Calculated properties

crystal & symmetry & system & method & remark & result \\
\hline
Al$_{7}$BN$_{8}$ & Cm & W-on-B substitution, an ordered alloy & r²SCAN with HSE06 band edges & such peaks were too low in GaN & emission peak if radiative (electron capture at charge +2) 2.26 eV \\
MgZnO2 & Pmc21 & Ir on Mg's site, an ordered alloy & r²SCAN with HSE06 band edges & such peaks were too low in GaN & emission peak if radiative (electron capture at charge +2) 1.17 eV \\
ordered Sc$_{0.125}$Al$_{0.875}$N & Cm & Mn-on-Sc substitution, an ordered alloy & r²SCAN with HSE06 band edges & such peaks were too low in GaN; this method missed its lab check on levels & emission peak if radiative (hole capture at charge -1) 2.17 eV \\
zeta-Nb$_{2}$O$_{5}$ & - & Sr-on-Nb substitution & r²SCAN with HSE06 band edges & a charge may not be stable; such peaks were too low in GaN & emission peak if radiative (electron capture at charge 0) 1.31 eV \\
ordered Ga$_{0.75}$Al$_{0.25}$P & P$\bar{4}$3m & Ba-on-Al substitution, an ordered alloy & r²SCAN with HSE06 band edges & such peaks were too low in GaN; this method missed its lab check on levels & emission peak if radiative (electron capture at charge 0) 0.97 eV \\
ordered In$_{0.25}$Al$_{0.75}$As & P$\bar{4}$3m & Ta-on-In substitution, an ordered alloy & r²SCAN with HSE06 band edges & such peaks were too low in GaN & emission peak if radiative (electron capture at charge +1) 1.04 eV \\
ordered In$_{0.25}$Al$_{0.75}$P & P$\bar{4}$3m & Mg at an interstitial site, an ordered alloy & r²SCAN with HSE06 band edges & a lower state may be missing; the guest may have taken a host atom's site; such peaks were too low in GaN & emission peak if radiative (hole capture at charge 0) 1.02 eV \\
zircon-type HfSiO$_{4}$ & - & K-on-Si substitution & r²SCAN with HSE06 band edges + a polaron self-interaction correction & a charge may not be stable; such peaks were too low in GaN & emission peak if radiative (electron capture at charge -2) 2.23 eV \\